Computed values

Cd$_{2}$Zn$_{5}$S$_{4}$Se$_{3}$ (space group R3m, No. 160) was studied in DFT-r2SCAN, where its formation energy equals -0.85 eV atom⁻¹. Rb$_{3}$BiAs$_{6}$Se$_{12}$ (space group P$\bar{3}$, No. 147) was studied in DFT (LDA) (remark: doubtful: it includes the strain energy of another functional's geometry), where its formation energy equals -0.35 eV atom⁻¹. BaZn2O3 (space group Immm) was studied in RPA@r²SCAN (remark: doubtful: it includes the strain energy of another functional's geometry), where its formation energy equals -2.11 eV atom⁻¹. Within DFT-r2SCAN, GeZrTi$_{2}$O$_{8}$ (space group P422, No. 89) is found to have a formation energy of -2.82 eV atom⁻¹.